{"formula": "YZrIr2Al", "sg": "F222", "xc": "mBEEF", "density of states within about 0.4 eV of the Fermi level [states/eV per atom]": 0.682}
{"formula": "WC-type zirconium monosulfide", "xc": "r2SCAN+D3(BJ)-ATM", "density of states within about 0.4 eV of the Fermi level [states/eV per atom]": 0.154}